Calculated properties

Calculations on Mg4SiGeO8 (space group F-43m) with r²SCAN (remark: without LO-TO splitting) yield a highest zone-center phonon frequency of 804 cm-1. With LDA, we obtain for NiPdAu2Sb8 (space group I4/mmm) a density of states within about 0.4 eV of the Fermi level of 0.419 states/eV per atom. With PBEsol, we obtain for CdMg3S2Te2 (space group Pm) (biaxial ε∥ = -1.5%, (001) plane) a lowest optical phonon at the zone centre (negative if imaginary) of 36.60 cm⁻¹. With HSE06, we obtain for Nb4InB2P (space group P-6m2) a computed band gap of 0.00 eV. Calculations on GaTaO4 (space group Cmmm) with AK13 yield a mean electronic relative permittivity of 4.534 and a long-wavelength refractive index (mean over directions) of 2.129. Calculations on CsTlTiCl5Br (space group Imm2) with SevenNet-0 (machine-learned potential) (remark: without LO-TO splitting) yield a highest zone-center phonon frequency of 298 cm-1. With MACE-MPA-0 (machine-learned potential), we obtain for MoPt2Au2 (space group P-3m1) (-1% uniaxial strain parallel to [1-100]) (remark: without LO-TO splitting) a highest zone-center phonon frequency of 165 cm-1. With SG4, we obtain for Mg3Cu2In (space group P4/mmm) a lowest optical phonon at the zone centre (negative if imaginary) of 65.54 cm⁻¹. Calculations on NiCo2Ga3 (space group P4/mmm) with PBEsol yield a density of 9.200 g/cm³, a mean distance to the nearest neighbour of 2.468 Å, a lattice constant a of 2.781 Å, a lattice constant c of 9.002 Å and a mean distance from the Ni site to its 8 nearest neighbours of 2.494 Å. Calculations on CsH2P (space group Cm) with PET-MAD-S 1.6+D3(BJ) (machine-learned potential) yield a lowest optical phonon at the zone centre (negative if imaginary) of 79.67 cm⁻¹. Calculations on HfTaGe (space group Ima2) with MACE-MPA-0 (machine-learned potential) yield a bulk modulus of 174 GPa. Calculations on Rb4Au4Se2TeS (space group Imm2) with vdW-DF3-opt1 yield a formation energy of -0.72 eV/atom. With PBEsol+DMFT, we obtain for Y2Pt3PdSi2 (space group P3m1) a largest lasting moment of a d shell in the paramagnet of 0.012 μB, a largest instantaneous moment of a d shell of 0.753 μB and a mass enhancement of the quasiparticles of 1.002. Calculations on CuP (space group Cmcm) (in the RuP lattice) with PBEsol yield an electrons' mean free path at 300 K of 3.768 nm. With PBEsol, we obtain for BeZnSn2P2As2 (space group P1) (remark: doubtful) a mean electron effective mass of 0.22 m_e. With PET-OMat-S (machine-learned potential), we obtain for KLiIn2Se4 (space group I-4) (remark: doubtful: it relaxed to a cell whose proportions differ from the given one's by over 8%) an elastic constant C44 of 11.24 GPa, a Poisson's ratio (Hill average) of 0.366, a longitudinal speed of sound in a polycrystal of 2.854 km/s, a transverse speed of sound in a polycrystal of 1.312 km/s and an elastic Debye temperature of 139.1 K. With HSE06, we obtain for ordered MgSe0.5Te0.5 (space group I-42d) (biaxial ε∥ = -0.75%, (100) plane) a computed smallest direct gap of 3.228 eV. With PBEsol, we obtain for Mg2Zn4S2TeSe3 (space group C2) a computed smallest direct gap of 1.431 eV. Calculations on BaAg2SnS2Se2 (space group C2) (biaxial ε∥ = -2%, (001) plane) with HSE06 yield a lattice constant a of 10.67 Å, a lattice constant b of 7.290 Å, a lattice constant c of 7.036 Å, a density of 5.414 g/cm³, a mean distance to the nearest neighbour of 2.564 Å and a shortest distance from Ag to its first shell of neighbours of 2.477 Å. Calculations on WC-type zirconium monotelluride with MGGAC yield a density of states within about 0.2 eV of the Fermi level of 0.134 states/eV per atom. With HSE06, we obtain for Pt2NiAl (space group P4/mmm) (remark: without LO-TO splitting) a highest zone-center phonon frequency of 277 cm-1. With rVV10, we obtain for Tl2Ga2S3Te (space group P3m1) (1.5 GPa) a lowest optical phonon at the zone centre (negative if imaginary) of 19.76 cm⁻¹. Calculations on RuGeSi (space group P-62m) with LDA (VWN) yield a density of states within about 0.2 eV of the Fermi level of 0.683 states/eV per atom. With HSE12s, we obtain for Ir2Cu3Al3 (space group P-62m) a computed band gap of 0.00 eV.